DFT results

Sr2La2CoFeO8 in Pm
functional: r2SCAN+U
gap slope with pressure: 9.7 meV/GPa
computed gap slope with log volume: -1.37 eV
computed least direct gap slope with log volume: -1.35 eV
log moment slope with log volume: 0.09
hydrostatic bulk modulus: 141 GPa

Sr2Ti6O11N2 in Cm
functional: DFT (r2SCAN)
gap slope with pressure: -14.5 meV/GPa
computed gap slope with log volume: 1.93 eV
hydrostatic bulk modulus: 134 GPa